Calculated properties

crystal; symmetry; case; theory; calculated electronic band gap [eV]; experiment
trigonal SnSi2C3; P3m1; -; rVV10; 0.9; -
orthorhombic In3AlN4; Cmmm; -; GW (G0W0 from PBE); 0.8; -
tetragonal Mg3ZnO4; P4/mmm; uniaxially strained by -3.6% along [001]; vdW-DF-cx; 2.9; -
tetragonal SrAl2HfO6; P4/mmm; -; revPBE; 2.2; -
tetragonal Au4MnO4; I-42m; -; PBE; 0.0; -
MgSnZn2O4; C2/m; at 4 GPa; SCAN; 0.9; -
h-BN; P6_3/mmc; -; HSE06@PBE; 4.8; band gap = 6.4 eV (hexagonal, approximate)
tetragonal InGa2Sb3; I-4m2; -; PBE+SOC; 0.0; -